Calculated properties

monoclinic SnSi5Ge6 [C2, #5], under biaxial strain of +2% in the (010) plane, other dimensions fixed | GFN1-xTB (tight binding) | directional harmonic mean hole mass ⟨1/m_h*⟩⁻¹: 0.157 m₀ | strain energy: 9.340 meV atom⁻¹ | mean in-plane stress σ_∥ (positive = tensile): 2.985 GPa
trigonal RhCo [P3m1, #156], -1.2% (0001) biaxial strain | PBE | calculated band gap: 0.00 eV